First-principles data

amorphous Ga-Zn oxide (Ga:Zn = 5:1), Zn atom (bonded to 5 O; 3.84 Å from the defect) at an O vacancy (charge 0; the missing O was bonded to 3 Ga; nearest metals Ga at 1.5 Å, Ga at 1.6 Å, Ga at 2.8 Å, Ga at 3.1 Å and Ga at 3.7 Å) by r²SCAN (remark: not checked against measurements; a learned potential made the glass; with the core hole its sign may differ) => initial-state Zn 1s binding energy relative to the average for zinc in the defect-free film -0.23 eV, Zn 1s binding energy shift in the initial-state approximation, relative to the same atom without the defect -0.11 eV
amorphous In-Zn oxide (In:Zn = 1:5), Zn atom (bonded to 5 O; 3.54 Å from the defect) at interstitial H (charge -1; as a hydroxyl; nearest metals Zn at 2.3 Å, Zn at 2.5 Å, Zn at 2.5 Å, Zn at 2.5 Å and In at 2.8 Å) by r²SCAN (remark: not checked against measurements; a learned potential made the glass; it may ionize in a larger cell; metals trap two of the electrons, and in HSE06 such forms are almost never as stable as charge +1; includes a lasting rearrangement of the glass; without the cell's charged background, about 0.2 eV higher per unit of positive charge; with the core hole its sign may differ) => initial-state Zn 1s binding energy relative to the average for zinc in the defect-free film -0.37 eV, Zn 1s binding energy shift in the initial-state approximation, relative to the same atom without the defect -0.30 eV
amorphous Ga-Zn mixed oxide with a molar Ga-to-Zn ratio of 1:2, Zn atom (with a share of the trapped electrons; neighbours O at 1.96 and 1.96 Å; nearest metal Zn at 2.37 Å; 4.57 Å from the defect) at interstitial H (charge -1; as a hydroxyl; nearest metals Zn at 2.4 Å, Zn at 2.4 Å, Ga at 2.5 Å, Zn at 2.9 Å and Zn at 3.1 Å) by r²SCAN (remark: not checked against measurements; a learned potential made the glass; metals trap two of the electrons, and in HSE06 such forms are almost never as stable as charge +1; includes a lasting rearrangement of the glass; without the cell's charged background, about 0.2 eV higher per unit of positive charge; with the core hole its sign may differ) => initial-state Zn 1s binding energy relative to the average for zinc in the defect-free film 1.41 eV, Zn 1s binding energy shift in the initial-state approximation, relative to the same atom without the defect 1.32 eV
amorphous 5:1:6 indium-gallium-zinc oxide, Zn atom (bonded to 4 O; 3.63 Å from the defect) at an O vacancy (charge +2; the missing O was bonded to 2 In and 2 Zn; nearest metals In at 2.2 Å, Zn at 2.5 Å, Zn at 2.5 Å, Zn at 2.9 Å and Zn at 3.2 Å) by r²SCAN (remark: not checked against measurements; a learned potential made the glass; includes a lasting rearrangement of the glass; without the cell's charged background, about 0.2 eV higher per unit of positive charge; with the core hole its sign may differ) => initial-state Zn 1s binding energy relative to the average for zinc in the defect-free film 0.31 eV, Zn 1s binding energy shift in the initial-state approximation, relative to the same atom without the defect 0.22 eV
amorphous In-Ga-Zn oxide (In:Ga:Zn = 1:3:6), Zn atom (bonded to 4 O; 2.71 Å from the defect) at an O vacancy (charge +2; the missing O was bonded to 1 Ga and 2 Zn; nearest metals Zn at 1.8 Å, Ga at 2.4 Å, Zn at 2.5 Å, Zn at 2.7 Å and Ga at 2.8 Å) by r²SCAN (remark: not checked against measurements; a learned potential made the glass; includes a lasting rearrangement of the glass; without the cell's charged background, about 0.2 eV higher per unit of positive charge; with the core hole its sign may differ) => initial-state Zn 1s binding energy relative to the average for zinc in the defect-free film 0.88 eV, Zn 1s binding energy shift in the initial-state approximation, relative to the same atom without the defect 0.29 eV
amorphous Ga-Zn oxide (Ga:Zn = 1:1), Zn atom (bonded to 4 O; 3.41 Å from the defect) at an O vacancy (charge +2; the missing O was bonded to 2 Ga and 1 Zn; nearest metals Ga at 1.6 Å, Ga at 2.0 Å, Zn at 2.0 Å, Zn at 3.0 Å and Zn at 3.4 Å) by r²SCAN (remark: not checked against measurements; a learned potential made the glass; includes a lasting rearrangement of the glass; without the cell's charged background, about 0.2 eV higher per unit of positive charge; with the core hole its sign may differ) => initial-state Zn 1s binding energy relative to the average for zinc in the defect-free film -0.05 eV, Zn 1s binding energy shift in the initial-state approximation, relative to the same atom without the defect -0.29 eV
amorphous Ga-Zn mixed oxide with a molar Ga-to-Zn ratio of 1:5, Zn atom (bonded to 4 O; 3.49 Å from the defect) at an O vacancy (charge +2; the missing O was bonded to 1 Ga and 2 Zn; nearest metals Zn at 1.8 Å, Zn at 1.8 Å, Ga at 2.9 Å, Zn at 3.1 Å and Zn at 3.5 Å) by r²SCAN (remark: not checked against measurements; a learned potential made the glass; without the cell's charged background, about 0.2 eV higher per unit of positive charge; with the core hole its sign may differ) => initial-state Zn 1s binding energy relative to the average for zinc in the defect-free film -0.19 eV, Zn 1s binding energy shift in the initial-state approximation, relative to the same atom without the defect 0.08 eV
amorphous InGaZnO4 cooled from the melt at 270 K/ps, Zn atom (bonded to 4 O; 3.98 Å from the defect) at interstitial H (charge +1; as a hydroxyl; nearest metals Zn at 2.6 Å, In at 2.6 Å, In at 2.7 Å, Zn at 2.9 Å and Ga at 3.2 Å) by r²SCAN (remark: not checked against measurements; a learned potential made the glass; includes a lasting rearrangement of the glass; without the cell's charged background, about 0.2 eV higher per unit of positive charge; with the core hole its sign may differ) => initial-state Zn 1s binding energy relative to the average for zinc in the defect-free film 0.00 eV, Zn 1s binding energy shift in the initial-state approximation, relative to the same atom without the defect -0.03 eV